Relaxed structures from a DFT study of the gas-phase ligand exchange IrCl(CO)3 + Si2H6 → IrH(CO)3 + SiH3SiH2Cl

They can include metastable forms and fragments. Learned potentials proposed many of the starting structures.

An intermediate (3 C, 1 Cl, 6 H, 1 Ir, 3 O and 2 Si atoms, singlet), relaxed in ωB97X-D3(BJ):
16
pbc="F F F"
Ir 0.228 -1.112 -0.324
C 0.457 -0.933 -2.31
O 0.588 -0.737 -3.415
C 1.379 -2.742 0.073
O 2.044 -3.604 0.375
C -1.488 -1.886 -0.312
O -2.536 -2.327 -0.272
Cl 2.207 0.199 -0.118
Si -0.844 1.052 -0.244
H -2.312 0.919 -0.002
H 0.046 -0.938 1.265
H -0.717 1.732 -1.565
Si 0.1 2.37 1.426
H 1.242 3.173 0.926
H 0.539 1.516 2.56
H -0.934 3.317 1.936
